First-principles data

1. BaScP (P4/nmm), (100) surface, 10.5 Å film: DFT (PBEsol) density of states within about 0.2 eV of the Fermi level 1.251 states/eV per atom
2. Cu10SrZr (Pmmm, no. 47): DFT (PBEsol) density of states within about 0.4 eV of the Fermi level 0.552 states/eV per atom